Simulation summary

Compound & Symmetry & Case & Method & Remark & Result \\
\hline
Re2Al & I4/mmm & 0.2 at.% excess Re & PBEsol + dilute-defect thermodynamics & the same calculation in r2SCAN missed its lab check on diffusion in compounds; the path's top is no true saddle, so the barrier is a little low & effective diffusion activation energy, Re vacancy mechanism, c direction, 300 °C, including vacancy formation and migration 6.92 eV \\
SiCl3OC(CH3)(CHC(CH3)(O)) adsorption on Ni/Si-terminated NiSi(111) & - & - & rev-vdW-DF2 & a lower, chelated state may have been missed & smallest bond length between O of the adsorbate and Si of the surface 1.69 Å; smallest bond length between C of the adsorbate and Si of the surface 2.01 Å; longest C–C bond in the adsorbed species 1.53 Å; longest C-O bond length in the adsorbate 1.46 Å; d_O–Si of the adsorbed species 1.62 Å; longest Si-Cl bond length in the adsorbate 2.05 Å \\
a-SiCN:H (39 at.% H, Si36N22C28H54) & - & reaction Si-C + HBr → Si-Br + H-C of one molecule with one Si-C bond, scission of a representative 1.87 Å bond, with 1 N and 3 C around the attacked silicon and 2 H and 2 Si around the leaving carbon, whose other bonds lie 105°, 113° and 117° from it & transition-state theory on r2SCAN+rVV10 & not checked against measurements; the glass is a bond-switching model; other bonds change too; may be several orders of magnitude too high; the highest of 2 saddles; no tunnelling or back reaction & log10 rate coefficient (s⁻¹, molecule already at the bond, 25 °C) -29.6; reaction rate per bond at 25 °C in equilibrium with a gas reservoir at 1 bar (log10 of the value in s⁻¹) -29.8 \\
slab model of the tetragonal Hf0.5Zr0.5O2 (110) surface (P42/nmc, free-standing, 6 cation layers) & - & indices for lattice parameters 3.6, 3.6 and 5.2 Å, cation planes alternately Hf and Zr, ε_biaxial = -1.5%, pristine surfaces & LDA on r2SCAN+rVV10 geometries & not checked against measurements & bulk energy difference ΔE (equally strained parent crystal minus unstrained monoclinic P21/c) 74.3 meV per cation \\
the reaction SiCl2F* → SiCl2* + F* on Si-terminated TaSi2(10-12) & - & - & harmonic transition-state theory on r2SCAN+rVV10//rev-vdW-DF2 & the same calculation in rev-vdW-DF2 missed its lab check on barriers; the saddle has no imaginary mode on a rigid slab; a lower minimum than the products' lies just after the saddle & log10 of the site-normalized backward rate constant in s⁻¹ at unit coverages, 300 °C 12.8 \\
orthorhombic Pt2 Si1 Y1 & Pnma & DFT structure at the r2SCAN level, a axis longest and c shortest & r2SCAN + Boltzmann transport with a constant mean free path & not checked against measurements & Δρ_⊥/ρ_0 (orbital, averaged over three axes, Bλ = 100 T·nm) 1.5 %; Δρ_⊥/ρ_0 (orbital, averaged over three axes, Bλ = 1000 T·nm) 48 %; orbital contribution to the longitudinal magnetoresistance at Bλ = 100 T nm, averaged over x, y and z 0.98 %; orbital contribution to the longitudinal magnetoresistance at Bλ = 1000 T nm, averaged over x, y and z 26 % \\
dissociation of Ru(CH3C(CH2)C(CH2)CH2)* into Ru* and CH3C(CH2)C(CH2)CH2* on Al-terminated RuAl(100) & - & - & r2SCAN+rVV10//rev-vdW-DF2 & this method puts whole depositions too far uphill & reaction energy for separately adsorbed reactants and products 0.84 eV \\
a-SiO2 with 4.1 Si-CH3 groups/nm² & - & etch step (*O)3Si(CH3) + HCl(g) → (*O)2SiCl(CH3) + *OH (HCl breaking the Si-O back bond), reacting Si initially has nearest neighbors O at 1.61, 1.64 and 1.66 Å and C at 1.84 Å and loses its bond to the one at 1.66 Å, 1.45 nm² cell & r2SCAN+rVV10 & may include the release of crowding strain; one patch of a glass that a learned potential made; one site of one small amorphous model & outward supercell dipole with surface-bound products minus that of the starting surface -0.12 e Å \\
Si(100)-(2×1), with one H on each dimer atom, then modified (added HCl: 2.5 per nm²) & - & recoil ejection of SiHCl2 from the surface, kick along the outward normal to the group SiHCl2 as a whole, which has 1 Si-Si bond to the surface and whose Si lies 1.08 Å below the highest atom, 1.18 nm² cell at 0 K, one trajectory after a recoil of 4.356 eV & r2SCAN molecular dynamics & - & attractive force drawing SiHCl2 back to the surface after 18.39 fs 1.91 eV/Å; attractive force drawing SiHCl2 back to the surface after 38.19 fs 2.03 eV/Å; attractive force drawing SiHCl2 back to the surface after 62.39 fs 1.84 eV/Å; attractive force drawing SiHCl2 back to the surface after 95.39 fs 1.68 eV/Å; attractive force drawing SiHCl2 back to the surface after 152.59 fs 0.59 eV/Å \\
amorphous InGaZnO4 with 6.9 OH per nm² & - & reaction O-TaCl4* + H2O → O-TaCl3(OH)* + HCl (co-reactant's ligand exchange; following O-H* + TaCl5 → O-TaCl4* + HCl; the grafted Ta is bonded to one O and one OH of the surface), 1.16 nm² cell & RPBE//r2SCAN+rVV10 & not checked against measurements; one patch of a glass that a learned potential made; other bonds change too & pre-reaction adsorption energy, negative when bound 0.02 eV \\
hexagonal ruthenium metal & P63/mmc & Ga replacing Ru at the I_2 fault, (0001) plane, & RPBE on r2SCAN geometries & not checked against measurements; the reference site may not be converged & segregation energy at the site closest to the fault plane (negative = bound) -0.465 eV \\
H-terminated Si0.5Ge0.5(100)-(2×1) with one H per dimer atom & - & etch step (*Si)2SiF2 + HF(g) → (*Si)SiF3 + *SiH (HF breaking the Si-Si back bond; once the site has reacted with 1 HF), initial d(Si–F) = 1.60 and 1.61 Å, d(Si–Si) = 2.34 and 2.35 Å at the reacting Si, 2.35 Å bond cleaved, 1.22 nm² supercell & r2SCAN+rVV10 & not checked against measurements; one random arrangement of the alloy & initial-state adsorption energy E_ad (negative for binding) -0.32 eV; ΔE (separated reactants → product) -1.30 eV \\
clean (100) surface of TiN & - & reaction MoF6 → MoF6* (between the inhibitors) at a full inhibitor layer of bis(dimethylamino)dimethylsilane (bound by SiMe2(NMe2)2 → SiC4H12N* + C2H6N*; 1.1 per nm²), less one molecule per cell,, simulation cell cross-section 1.78 nm² & rev-vdW-DF2//r2SCAN+rVV10 & not checked against measurements; a lower path may exist; the top may be a constrained point on the way into the layer & transition-state energy referenced to the reactants at infinite separation -1.47 eV; energy barrier with respect to the adsorbed state 3.02 eV \\
amorphous indium gallium oxide (2:1 In:Ga) with one O replaced by F & - & oxygen site, original nearest neighbors: Ga 1.90 Å, In 2.03 Å, In 2.18 Å & DD-PBE0 & a learned potential made the glass; not checked against measurements; one site in one model & energy of the oxygen vacancy filling reaction with half a molecule of F2 (defect charge 0 unfilled and +1 filled, Fermi level at the conduction band minimum, negative if favoured) -4.24 eV; energy of the oxygen vacancy filling reaction with half a molecule of F2 (defect charge +2 unfilled and +1 filled, Fermi level at the conduction band minimum, negative if favoured) -4.51 eV \\
clean (110) surface of InP following HCl adsorption to a coverage of 6.1 molecules/nm² & - & 1.47 nm^2 surface supercell & r2SCAN+rVV10 & a rebuilt layer, which a real surface needn't reach; from a provisional projection & mean In–P back-bond ICOHP on the unmodified surface (bonds that stay intact, surface In later lifted and bonded to 2 added Cl) -5.06 eV; ⟨ICOHP⟩ of intact In–P back bonds after modification (lifted surface In carrying 2 added Cl) -4.20 eV \\
amorphous multicomponent oxide with In, Ga and Zn cations in a mole ratio of 1:3:6 & - & O atom (bonded to 1 In, 2 Ga and 1 Zn; 3.17 Å from the defect) at an O vacancy holding one H (charge +1; as H on metal; the missing O was bonded to 1 Ga and 3 Zn; nearest metals Zn at 1.7 Å, Zn at 1.9 Å, Zn at 2.2 Å, Ga at 2.9 Å and Zn at 2.9 Å) & DFT (r2SCAN) & such values missed their lab check; a learned potential made the glass & ¹⁷O quadrupole coupling constant (C_Q) 3.63 MHz; asymmetry η_Q of the quadrupole coupling tensor 0.52 \\
fluorinated β-Ga2O3(010), with 11.6 F per nm² & - & reaction Ga(CO)* + CO(g) → Ga(CO)2* at a top Ga atom (originally bonded to 3 F and 2 O), 1.37 nm² cell & r2SCAN+rVV10 & not checked against measurements; a state may be metastable; the surface is metastable, as it has a lower form & energy change on ligand uptake 0.18 eV \\
a parallel bilayer of H-MoTe2 in AbA BcB stacking & - & under a vertical pressure of 2 GPa, sites lettered from the bottom, anions in capitals & HSE06 on r2SCAN+rVV10 geometries & not checked against measurements & VB edge position at Γ relative to E_vac on the upper side -5.050 eV; layer 1 character of the valence-band maximum (bottom layer = 1) 47 %; layer 2 character of the valence-band maximum (bottom layer = 1) 53 %; CB edge position (K point) vs. top vacuum level -3.802 eV; layer-projected weight of the conduction band minimum (CBM) on layer 1 from the bottom 100 %; layer-projected weight of the conduction band minimum (CBM) on layer 2 from the bottom 0.00 % \\
gaseous GeH(OMe)3⁺ & - & doublet, cation of: trimethoxygermane & ωB97X-D3(BJ) & - & Hirshfeld charge on Ge 0.68 e; Hirshfeld charge of the monatomic H ligand on the Ge center 0.02 e; least positive Hirshfeld partial charge on a methoxide ligand -0.04 e; maximum methoxo ligand charge (Hirshfeld) 0.39 e; Hirshfeld N_α − N_β for the Ge atom 0.02; Hirshfeld spin on the terminal H bound directly to the central Ge 0.00 \\
the reaction Ti(CH3C(CH3)O)* → Ti* + CH3C(CH3)O* on Al-terminated γ-TiAl(110) & - & - & harmonic transition-state theory on rev-vdW-DF2 & this method missed its lab check on barriers & log10 k_f(200 °C) in s⁻¹ -4.7; log10 k_f(300 °C) in s⁻¹ -1.6; log10 k_f(400 °C) in s⁻¹ 0.6; log10 of the site-normalized backward rate constant in s⁻¹ at unit coverages, 300 °C 4.8 \\
a vacancy of N at the 180° domain wall on (10-10) in wurtzite GaN & - & the zigzag inversion boundary IDB*, charge +1, one defect per 99 Å² of wall & HSE06 on r2SCAN+rVV10 geometries & not checked against measurements; uncorrected for its images' field, which can attract the wall & defect binding energy at the domain wall, where positive values favour binding 0.245 eV; absolute difference in defect energy between the two domains 0.000 eV \\
Si52N56H16 supercell representing Si-rich amorphous SiN:H with 13 at% H & - & reaction Si-H + H2O → Si-OH + H2 of one molecule with one Si-H bond, at one 1.49 Å bond picked for a low transition state and for a low product, with the attacked Si bonded to 2 H and 2 N, and the leaving H to 1 Si & rev-vdW-DF2 on r2SCAN+rVV10 geometries & the same calculation in r2SCAN+rVV10 missed its lab check on reaction energies; the glass is a bond-switching model & reaction energy (relative to the gas-phase molecule and pristine glass, by-product in the gas phase, negative if exothermic) -1.27 eV \\
NiAl(110) with 4.3 Cl per nm² on its terrace & - & etch step *AlCl2 + *Cl → AlCl3(g) (the Al is an adatom, and takes Cl from the terrace), 0.92 nm² cell & r2SCAN+rVV10 & not checked against measurements & ΔE_rxn (to separated products) 2.00 eV; surface reaction energy before product desorption -0.01 eV; energy of the desorbed gaseous product relative to its adsorbed state 2.01 eV \\
bare (0001) surface of α-Al2O3 & - & Si atom (in H8NSi3; bonded to 2 H and N, and to 3 O of the surface) of reacted trisilylamine (split into H8NSi3 (on Al and O) and H (on Al)), surface coverage 0.73 nm⁻² & r2SCAN ΔSCF on r2SCAN+rVV10 geometries & its lab check passed, but had no case like this; other products may be lower & Si 2p3/2 core ionization energy (relative to the vacuum level of the surface with no adsorbate, calibrated using one experimental peak) 106.25 eV \\
an isolated pair of neutral Mn and Nb atoms & - & lowest electronic state found, head-on collision, by centre-of-mass energy & scalar-relativistic PBE0 & not checked against measurements & minimum internuclear distance at a collision energy of 1000 eV 0.590 Å; minimum internuclear distance at a collision energy of 3000 eV 0.4088 Å \\
amorphous Si3N4 with 4.3×10¹⁴ cm⁻² NH2 and 4.3×10¹⁴ cm⁻² NH & - & Mo(CO)6 adsorbed on a full inhibitor layer of butylamine (bound by BuNH2 → C4H11N*; 1.7 per nm²), simulation cell cross-section 1.16 nm² & transition-state theory on ωB97M-V//r2SCAN+rVV10 & not checked against measurements; one patch of a glass that a learned potential made; the slab has a lower form; with estimated vibrations & Arrhenius activation energy E_a,des for desorption of the intact molecule, T = 250 °C 0.54 eV; 150 °C rate constant for desorption as the intact molecule, as log10(k/s⁻¹) 9.9; 250 °C rate constant for desorption as the intact molecule, as log10(k/s⁻¹) 11.2; 350 °C rate constant for desorption as the intact molecule, as log10(k/s⁻¹) 12.0 \\
the gas-phase dissociative ionization e⁻ + ReO2Me → ReO2⁺ + CH3 + 2 e⁻ & - & - & CCSD(T)//ωB97X-D3(BJ) & not checked against measurements; some of this molecule's thresholds have a large triples correction; a ground state's spin is unsure & thermodynamic threshold energy at 0 K 12.57 eV \\
cubic strontium titanium oxide & - & Zr-on-Ti substitution, optimal growth conditions for doping, Zr at -9.56 eV and Ti at -8.87 eV on a chemical-potential scale where the pure elements are 0 & r2SCAN with HSE06 band edges & not checked against measurements & formation energy at the VBM for charge state 0 0.41 eV; defect formation energy E^f for a mid-gap Fermi level 0.41 eV \\
Ru + La system (two neutral atoms in free space) & - & head-on approach along the lowest potential curve found, at the stated c.m. energy & scalar-relativistic CCSD(T) & not checked against measurements & minimum internuclear distance at a collision energy of 10 eV 1.559 Å; minimum internuclear distance at a collision energy of 30 eV 1.407 Å; minimum internuclear distance at a collision energy of 100 eV 1.188 Å; minimum internuclear distance at a collision energy of 300 eV 0.968 Å; minimum internuclear distance at a collision energy of 1000 eV 0.717 Å \\
ion-pair production in the gas phase (e + GeCl(OH) → Ge(OH)⁺ + Cl⁻ + e) & - & - & B2GP-PLYP-D3(BJ)//ωB97X-D3(BJ) & not checked against measurements & thermodynamic threshold energy at 0 K 7.57 eV \\
gaseous c-C4F7 & - & name: heptafluorocyclobutyl radical & ωB97M-V//ωB97X-D3(BJ) & - & cation energy change on optimisation from the neutral molecule's geometry -0.59 eV; energy change on structural relaxation of the anion after vertical electron attachment -0.82 eV \\
clean Mo(110) surface & - & HfCl4 adsorbed on a full inhibitor layer of trimethoxy(propyl)silane (bound by Si(nPr)(OMe)3 → SiC5H13O2* + CH2O* + ½ H2; 2.0 per nm²), simulation cell cross-section 1.54 nm² & rev-vdW-DF2//r2SCAN+rVV10 & not checked against measurements; it binds more strongly between the inhibitors & molecular adsorption energy (negative if bound) -0.43 eV \\